Calculated properties

Formula & Symmetry & System & Theory & Remark & Valence band maximum below the vacuum level [eV] \\
\hline
CoPSe & Pbca, no. 61 & (001) face, d$_{slab}$ = 11.1 Å & HSE12 & - & 5.51 \\
Cs2PbZn2S4 & C2/m & (010) surface, 8.1 Å film & PBEsol & - & 4.17 \\
ZrGe$_{2}$O$_{6}$ & P$\bar{3}$1m, no. 162 & (10$\bar{1}$0) face, d$_{slab}$ = 12.7 Å & HSE06 & - & 8.24 \\
SnW$_{2}$S$_{4}$Se$_{2}$ & Cm, no. 8 & two-dimensional (2D) nanosheet, 2 monolayers & LDA & doubtful & 5.72 \\
NiSe$_{2}$ (nickel selenide) & - & Se-site Br in a sheet, 5.56% Br doping & MS1 & - & 5.24 \\
Fr$_{4}$RbBr$_{5}$ (francium rubidium bromide) & Immm, no. 71 & (010) face, d$_{slab}$ = 10.9 Å & r2SCAN+rVV10 & - & 5.86 \\
VPO$_{5}$ & - & neutral antisite vanadium on the P sublattice in a sheet, 28 atoms per supercell & r2SCAN+D3(BJ) & - & 8.09 \\
CoAlCl$_{6}$ (cobalt aluminum chloride) & - & two-dimensional (2D) nanosheet & LDA & - & 7.00 \\
LaPtI (lanthanum platinum iodide) & - & I-site Te in a sheet, site fraction 1/8 & HISS & doubtful & 4.88 \\
CsAuF6 & R-3m & (11-20) surface, 8.1 Å film & TM & - & 8.80 \\
ordered In$_{0.75}$Ga$_{0.25}$P$_{0.25}$As$_{0.75}$ & Cm, no. 8 & (010) face, d$_{slab}$ = 4.2 Å & HSEsol & - & 5.68 \\
Ag$_{2}$Se (silver selenide) & Pnma, no. 62 & (010) face, d$_{slab}$ = 7.2 Å & r2SCAN+D3(BJ)-ATM & - & 5.02 \\